Computed values

Q: What does HSE12 give for a neutral missing Se atom (next to 1 Hf and 2 Zr) in a sheet of Hf2ZrS4Se2 (27-site supercell)?
A: The IP is 5.06 eV.